Computed values

Q: What does rev-vdW-DF2 give for ScSeCl7 (P1, no. 1) (with the lattice vectors of AlSeCl7) (remark: doubtful)?
A: The hole mass (harmonic mean over directions) is 6.968 m_e.

Q: What does PBEsol give for Ni3Cu2Ga (Cmmm) (+2% uniaxial strain along [001])?
A: The theoretical band gap is 0.0 eV.

Q: What does PBEsol give for La2PtNi3 (R-3m, no. 166) (with the lattice vectors of Ca2PtNi3)?
A: The bulk modulus is 177 GPa.

Task: estimate the MACE-MPA-0 (machine-learned potential) result for Ca2RuPdZn (Imm2, no. 44).
Answer: volume 21 Å³/atom

Task: estimate the PBEsol result for IrRh5Al8 (P2/m, no. 10) (-1.5% biaxial strain parallel to (001)).
Answer: theoretical band gap 0.0 eV

Task: estimate the r2SCAN result for Mn2AgAl3 (P4/mmm, no. 123) (-3% [001] uniaxial strain).
Answer: density of states within about 0.2 eV of the Fermi level 0.340 states/eV per atom, spin polarisation near the Fermi level -7.99 % and largest spin moment on one atom 3.054 μB

Q: What does PET-OMat-S (machine-learned potential) give for HgZn5 (P-62m)?
A: The formation energy is 0.1 eV/atom.

Task: estimate the r2SCAN+rVV10 result for Fe3PdNi12 (P4/mmm, no. 123).
Answer: formation energy -0.1 eV/atom